DFT results

According to r2SCAN, Pb2SnNbO6 (R3m) has a volume per atom of 14.1 Å^3/atom.
According to r2SCAN, In₂MgGeN₄ (No. 82) has a volume per atom of 13.5 Å^3/atom.
According to r2SCAN, B2 iron monosilicide (-2% biaxial strain in the (111) plane) has a volume per atom of 9.9 Å^3/atom.
According to HISS, Ag2PbTe3 (Imm2) has a calculated electronic band gap of 0.00 eV.
At the r2SCAN level, ZnNb₂ (No. 139) shows a density of states within about 0.2 eV of the Fermi energy of 0.808 states/eV per atom, an average electron speed at the Fermi level of 3.014 10⁵ m/s, an orientationally averaged unscreened plasma frequency of 3.937 eV, a ħω_p,c of 4.794 eV, a (ρλ)_avg over directions of 12.60 10⁻¹⁶ Ω m² and a ρλ perpendicular to the c-axis of 17.40 10⁻¹⁶ Ω m².
At the HSE06 level, Pt2LiB (P-3m1) shows a ΔH_f of -0.39 eV atom⁻¹.
At the PBEsol level, WTa₄ (No. 166) (-3% uniaxial strain along [11-20]) shows a wavenumber of the lowest-lying optical phonon at the Brillouin zone centre (negative if imaginary) of 129.2 cm^-1.
At the LDA level, Bi₂PbS₄ (No. 166) shows a bulk modulus B_0 of 50 GPa. When Bi2PbS4 (galenobismutite, Pnma) is measured, the bulk modulus is 51 GPa (single crystal, third-order Birch-Murnaghan fit to 20.9 GPa, X-ray diffraction under pressure).
According to LDA, SnHgAgCuS₄ (No. 82) (+2.25% biaxial strain in the (001) plane) has a volume per atom of 21.9 Å^3/atom.
According to LDA, SrAg2Au (R3m) has a density of states within about 0.2 eV of the Fermi energy of 0.333 states/eV per atom and an average electron speed at the Fermi level of 7.793 10⁵ m/s.
According to PET-OMAD-S+D3(BJ) (machine-learned potential), GaBrI2 (C2/m) (at 1.5 GPa) has a wavenumber of the lowest-lying optical phonon at the Brillouin zone centre (negative if imaginary) of 22.86 cm^-1.
At the N12 level, Ga₄B₂As₃Sb₃ (No. 156) (+1% biaxial strain in the (0001) plane) shows a wavenumber of the lowest-lying optical phonon at the Brillouin zone centre (negative if imaginary) of 36.98 cm^-1.